Formula	Symmetry	Theory	c11 [GPa]	c12 [GPa]	c13 [GPa]	c33 [GPa]	c44 [GPa]
HfSiSe4	P-4m2	SevenNet-0 (machine-learned potential)	66.00	91.30	47.45	71.97	-24.12